First-principles data

## clean GaP(110) surface, reaction Mg (adatom) + Ga (top layer) → Mg (top layer) + Ga (adatom) (incorporation of an adatom), surface cell area 1.25 nm²
r2SCAN+rVV10 results
Bader charge of the Mg adatom: 1.40 e
Bader atomic charge of Mg in the outermost layer: 1.59 e